Ge3SiO8 (#12) | LDA | directionally averaged hole effective mass (harmonic mean) 1.281 mₑ